DFT results

La2CoIrO6 (001) in No. 14 (La2O2 termination above 2 O and, on the other side, 2 O termination above CoIr) was studied in DFT (r2SCAN), where its mean surface energy γ equals 1.47 J m⁻² and its mean tensile surface stress averaged over in-plane directions equals 1.7 N/m.

The (0001) surface of NiAs-type CuSn in P63/mmc (ending in Cu over Sn and, on the other side, ending in Sn over Cu) was studied in DFT (r2SCAN), where its mean surface energy γ equals 1.17 J m⁻² and its mean tensile surface stress averaged over in-plane directions equals 1.0 N/m.

Er3CoSi3 (001) in No. 12 (Er termination above Co and, on the other side, Si termination above Er) was studied in DFT (r2SCAN), where its mean surface energy γ equals 1.37 J m⁻² and its mean tensile surface stress averaged over in-plane directions equals 1.9 N/m.

Within r2SCAN+rVV10, Sr2MnSb2 (010) in No. 62 (Sr2MnSb2 termination above SrSb and, on the other side, SrSb termination above Mn) is found to have a mean surface energy γ of 0.82 J m⁻² and a mean tensile surface stress averaged over in-plane directions of 0.1 N/m.

Within r2SCAN+rVV10, the (100) surface of CdAs2 in I4122 (ending in As over 2 Cd and, on the other side, ending in 2 As over As) is found to have a mean surface energy γ of 0.68 J m⁻², a filled surface-state level above E_v of 0.15 eV, an energy of the lowest unoccupied surface state below the CBM of 0.16 eV and a mean tensile surface stress averaged over in-plane directions of 0.7 N/m.

Within r2SCAN+rVV10, C10H8CoN6O4S2 (111) in No. 2 (H (out of CHN) termination above H and C and, on the other side, H termination above CHO, CN (out of CHN) and CHN) is found to have a mean surface energy γ of 0.24 J m⁻² and a mean tensile surface stress averaged over in-plane directions of 0.1 N/m.

NbO-type tungsten mononitride (100) (W2N termination above WN2 and, on the other side, WN2 termination above W2N) was studied in DFT (r2SCAN), where its mean surface energy γ equals 2.21 J m⁻² and its mean tensile surface stress averaged over in-plane directions equals 4.6 N/m.

Within DFT (r2SCAN), BeZnSn2As4 (001) in No. 121 (a half-occupied layer of BeZn termination above 2 As) is found to have a mean surface energy γ of 0.84 J m⁻² and a mean tensile surface stress averaged over in-plane directions of 0.3 N/m.

The (110) surface of Mn5GeB2 in I4/mcm (ending in 2 Mn over Mn2Ge2 and, on the other side, ending in B over Mn4B2) was studied in DFT (r2SCAN), where its mean surface energy γ equals 2.00 J m⁻² and its mean tensile surface stress averaged over in-plane directions equals 0.5 N/m.

The (101) surface of BaNiSn3 in I4mm (ending in half a plane of Ba over Sn and Ni and, on the other side, ending in half a plane of Ba over Sn and Sn) was studied in DFT (r2SCAN), where its mean surface energy γ equals 0.72 J m⁻² and its mean tensile surface stress averaged over in-plane directions equals 1.4 N/m.

NpBe13 (100) in No. 226 (Np termination above 2 Be and, on the other side, 2 Be termination above 2 Be and 5 Be) was studied in DFT (r2SCAN), where its mean surface energy γ equals 2.32 J m⁻² and its mean tensile surface stress averaged over in-plane directions equals 1.8 N/m.

The (110) surface of Pt3Al in I4/mcm (ending in Pt2Al2 over Pt and, on the other side, ending in Pt over 2 Pt) was studied in DFT (r2SCAN), where its mean surface energy γ equals 2.11 J m⁻² and its mean tensile surface stress averaged over in-plane directions equals 2.2 N/m.